Calculated properties

Formula & Symmetry & Functional & Result \\
\hline
Al8EuFe4 & No. 139 & r²SCAN & local magnetic moment on Eu -6.68 Bohr magnetons; local magnetic moment on Fe 2.14 Bohr magnetons \\
S3SiSn & No. 14 & r2SCAN+rVV10 & hole effective mass along b 0.55 m_0; hole mass 4° off [10−1] 1.2 m_0; hole effective mass along [101] 4.5 m_0 \\